First-principles data

According to GGA-PBEsol, La6MnZnN2 (I4/mmm) ((110)-plane biaxial strain: -1.2%) (remark: without LO-TO splitting) has a top zone-centre optical mode of 395 cm^-1. At the GGA-PBEsol level, Al2B3N5 (I-4m2) ((100)-plane biaxial strain: +1%) (remark: without LO-TO splitting) shows a top zone-centre optical mode of 1103 cm^-1. According to HSE, Ca2Pt3Si (R-3m) (remark: without LO-TO splitting) has a top zone-centre optical mode of 262 cm^-1. According to PET-MAD-S 1.6 (machine-learned potential), TiZn (P4/nmm) (constrained to the TiAg lattice) (remark: without LO-TO splitting) has a top zone-centre optical mode of 222 cm^-1. At the GGA-PBEsol level, Al4GeHfO10 (Amm2) (remark: without LO-TO splitting) shows a top zone-centre optical mode of 867 cm^-1. According to GGA-PBEsol, VTaNbC3 (Imm2) (remark: without LO-TO splitting) has a top zone-centre optical mode of 694 cm^-1. According to r²SCAN, Al8NP7 (P-4m2) (remark: without LO-TO splitting) has a top zone-centre optical mode of 544 cm^-1. At the GGA-PBEsol level, Fe7Ni (Im-3m) (remark: without LO-TO splitting) shows a top zone-centre optical mode of 327 cm^-1. According to GGA-PBEsol, half-Heusler MgPtSb (F-43m) (+1% equibiaxial strain in (110), other strain components zero) (remark: without LO-TO splitting) has a top zone-centre optical mode of 233 cm^-1. At the r2SCAN+D4 level, BaCdS2O8 (R-3) (remark: without LO-TO splitting) shows a top zone-centre optical mode of 1165 cm^-1. According to GGA-PBEsol, pyrite-type GeN2 (pressurized to 20 GPa) (remark: without LO-TO splitting) has a top zone-centre optical mode of 1063 cm^-1. According to PET-OMat-S (machine-learned potential), NbTiSi (Fmmm) (remark: without LO-TO splitting) has a top zone-centre optical mode of 415 cm^-1.